Hf6HgBi2 in No. 189 / SevenNet-l3i5 (machine-learned potential) (remark: doubtful: it relaxed to a cell whose proportions differ from the given one's by over 8%) / lowest optical phonon at the zone centre (negative if imaginary) 48.04 cm⁻¹